First-principles data

CeNiTl (space group P-62m) (element: Ni) was studied in PBEsol, harmonic, where its Ni RMS thermal displacement per Cartesian direction at 298 K from PBEsol equals 0.111 Å.